Calculations on Ru6Sr2NaRbAs6 (P4mm, no. 99) with r2SCAN+rVV10 yield a formation enthalpy of -0.6 eV/atom.
Calculations on PbFr2O2 (P-1, no. 2) with r2SCAN yield a formation enthalpy of -1.3 eV/atom.
Calculations on H2SiCO (Cmc21) with r2SCAN+rVV10 yield a magnetization M of 0.0 μB/atom.
With r2SCAN, we obtain for Sc3ON2 (Immm) a shear modulus of 157 GPa and a tensile modulus of 376 GPa.
Calculations on Ga4Ni5Co2Sb4 (C2/m, no. 12) with HSE06 yield a theoretical Eg of 0.0 eV.
Calculations on a (0001)-oriented W4Ba5O15 surface (R-3m, no. 166) with r2SCAN yield an adsorption energy of intact H2 (r²SCAN) of -0.06 eV.
With r2SCAN+rVV10, we obtain for Cu9Na (P-3, no. 147) an average surface energy of the equilibrium crystal shape of 0.48 J/m2, an area fraction of the dominant facet family in the Wulff shape of 76 %, a flatness of the equilibrium crystal habit of 6.02, an elongation of the equilibrium crystal shape of 1, a sphericity of the equilibrium crystal shape of 0.56 and a nanoparticle formation energy (size 5 nm) of 0.160 eV/atom.
Calculations on CuCl2 (Pnnm, no. 58) with r2SCAN+rVV10 yield a crystal density of 3.52 g cm⁻³, an E_compound − E_competing phases of 6 meV/atom and a cohesion energy of 3.05 eV/atom. As measured, CuCl2 (C2/m) has a density of 3.386 g/cm³ and a cohesive energy of 192.4 kcal/mol, or 2.781 eV per atom (298 K).
With r2SCAN+rVV10, we obtain for Sc2Si9C9O4 (P3m1, no. 156) a magnetization M of 0.0 μB/atom.
Calculations on ScBeZnMgNaSe5 (Pm, no. 6) with HSEsol yield a formation enthalpy of -1.3 eV/atom.
Calculations on Nb2SrSe4 (Pbcm, no. 57) with HSE06 yield a theoretical Eg of 1.1 eV.
With r2SCAN+rVV10, we obtain for Mo6Cs2Se3S3 (P-3, no. 147) an average surface energy of the equilibrium crystal shape of 0.39 J/m2, an area fraction of the dominant facet family in the Wulff shape of 81 %, a flatness of the equilibrium crystal habit of 1, an elongation of the equilibrium crystal shape of 3.74, a sphericity of the equilibrium crystal shape of 0.77 and a nanoparticle formation energy (size 5 nm) of -0.819 eV/atom.
With r2SCAN, we obtain for Mg2Li2O3 (R-3m, no. 166) a crystal density of 3.03 g cm⁻³, an E_compound − E_competing phases of 26 meV/atom and a cohesion energy of 4.68 eV/atom.
Calculations on Mg4Se3S (I-42m) with r2SCAN yield a r2SCAN electronic dielectric constant of 4.13.
Calculations on CaIn3GeN5 (C2221) with r2SCAN yield a crystal density of 5.92 g cm⁻³, an E_compound − E_competing phases of 53 meV/atom and a cohesion energy of 4.04 eV/atom.
Calculations on BiCu2SbS4 (Cm) with r2SCAN+rVV10 yield a crystal density of 5.75 g cm⁻³, an E_compound − E_competing phases of 49 meV/atom and a cohesion energy of 3.56 eV/atom.